## cubic magnesium orthosilicate in Fd3̄m, uniaxial strain ε = -3% along [111]
DD-RSH-CAM results
calculated E_gap: 9.19 eV
measured: unstrained Mg2SiO4 (forsterite, Pnma): band gap = 8.4 eV (single crystal)

## orthorhombic CuLaSe₂ in Pmma, in the LaCuS₂ lattice
DFT-PBEsol results
remark: without LO-TO splitting
highest-frequency Γ mode without LO–TO splitting: 304 cm^-1

## trigonal ordered Sn₀.₂₅Ge₀.₆₂₅Si₀.₁₂₅ in P3m1, uniaxial strain ε = +1.5% along [0001]
rSCAN results
calculated E_gap: 0.00 eV

## Ca2NH in P-3m1
evGW0@PBEsol results
calculated smallest direct gap: 2.991 eV

## BeZn3S4 in P-4m2
MACE-MPA-0+D3(BJ) (machine-learned potential) results
bulk modulus: 85 GPa

## orthorhombic InHBr in Immm
hybrid DFT (HSE06) results
calculated E_gap: 2.02 eV

## tetragonal TiGeO₄ in I4̄m2, ε_biax = +2% in the (001) plane
rigid-ion Morse (force field) results
volume per atom: 11.0 Å3/atom

## Al4N3Sb in Pmm2, on the lattice of Al4N3As
vdW-DF3-opt2 results
calculated E_gap: 0.00 eV

## triclinic AlGaSTeSe in P1
PBEsol+D3 results
alloy formation enthalpy from the Cc parent compounds GaAlSSe₂ and GaAlSTe₂: 8.166 meV per atom

## tetragonal ordered CdS₀.₆Se₀.₄ in I4̄m2, uniaxial strain ε = +1% along [001]
SevenNet-l3i5 (machine-learned potential) results
remark: without LO-TO splitting
highest-frequency Γ mode without LO–TO splitting: 259 cm^-1

## rhombohedral HfSeH₂ in R3m
DFT (r2SCAN) results
minimum optical phonon frequency ω_min at the Γ point (imaginary modes negative): 168.4 cm^-1

## CaH2CdO2Cl2 in P3m1
r²SCAN+D4 results
remark: doubtful
directionally averaged hole effective mass (harmonic mean): 1.879 mₑ

## orthorhombic Pd₂Re in Cmcm
DFT (r2SCAN) results
minimum optical phonon frequency ω_min at the Γ point (imaginary modes negative): 114.6 cm^-1

## TiRh5 in Cmmm, +1% uniaxial strain along [001]
DFT (r2SCAN) results
remark: without LO-TO splitting
highest-frequency Γ mode without LO–TO splitting: 257 cm^-1

## tetragonal AlIr₂HfSr in I4̄m2
PBEsol+SOC results
mean density of states in a window of roughly ±0.2 eV centred on E_F: 0.537 states/eV per atom

## rhombohedral HfLa₂SrO₆ in R3̄
r²SCAN+rVV10 results
volume per atom: 15.6 Å3/atom

## tetragonal CsClF in I4/mmm
DFT (r2SCAN) results
formation energy from the elements: -2.02 eV atom⁻¹

## hexagonal CuSrGe in P6₃/mmc, ε_biax = +0.8% in the (112̄0) plane
PET-MAD-S 1.6 (machine-learned potential) results
strain energy E_s: 0.845 meV per atom
average in-plane stress (σ_xx + σ_yy)/2 (tensile > 0): 0.711 GPa

## orthorhombic AlIn₃N₃As in Pmm2
hybrid DFT (HSE06) results
formation energy from the elements: -0.08 eV atom⁻¹

## monoclinic Pt₃Fe₂Mn in P2/m
TASK results
remark: not the ground state
mean density of states in a window of roughly ±0.2 eV centred on E_F: 0.527 states/eV per atom
spin polarization P close to the Fermi level: -51.25 %
maximum site-projected spin moment: 4.101 μB

## trigonal CrCu₂O₂ in P3̄m1
hybrid DFT (HSE06) results
remark: not the ground state
volume per atom: 11.4 Å3/atom

## rhombohedral Al₆GaP₄As₃ in R3m
hybrid DFT (HSE06) results
calculated smallest direct gap: 2.473 eV

## cubic W₂MoTa in Fm3̄m
optB88-vdW results
remark: without LO-TO splitting
highest-frequency Γ mode without LO–TO splitting: 213 cm^-1

## orthorhombic GaNi₂Y₂ in Immm
optB86b-vdW results
volume per atom: 18.2 Å3/atom